GaAlInSe2S, freestanding sheet by PET-OMat-S (machine-learned potential) => energy of mixing from InGa2Se2S and InAl2Se2S as such sheets -10.67 meV/atom